Simulation summary

| formula | space group | method | formation energy [eV/atom] |
|---|---|---|---|
| WVCoN4 | I-4, No. 82 | r2SCAN | -0.4 |